1. Na9PTe3 (space group Pm-3m, No. 221): PBEsol+D3(BJ) lowest zone-centre optic mode frequency (negative when imaginary) 57.30 1/cm